B1 ZrN, Ti atom occupying a Zr lattice site (Ti_Zr), 1 out of 16 | GGA-PBE (remark: doubtful: it includes the strain energy of another functional's geometry) | ΔE_sub: 0.4 eV
(110)-oriented BSbO4 surface in I41/amd, No. 141, 4.4 Å thin film | LDA | IP: 8.3 eV